Computed values

* Mo4C3 in R3m, neutral Mo vacancy (site 2 of 4), 28-atom cell: DFT (r2SCAN) (remark: doubtful: the average over energy may be far from the value at the Fermi level itself, and can even change the other way) density of states within about 0.4 eV of the Fermi level 0.446 states/eV per atom
* TaNb2Fe8Al in P3m1, no. 156, neutral missing Nb atom (next to 1 Al, 12 Fe and 3 Ta), 36-atom cell: DFT (PBEsol) density of states within about 0.4 eV of the Fermi level 1.132 states/eV per atom, spin polarisation near the Fermi level -2.28 %, net spin moment of the cell 26.08 μB, largest spin moment on one atom 1.464 μB
* SnPtO4, 2D sheet: DFT (PBEsol) electron affinity 5.2 eV
* Pb2CdO2I2 in C2/m: rVV10 hole mass (harmonic mean over directions) 1.176 m_e, shear modulus (Hill average) 15.51 GPa, Young's modulus (Hill average) 40.40 GPa, Poisson's ratio (Hill average) 0.303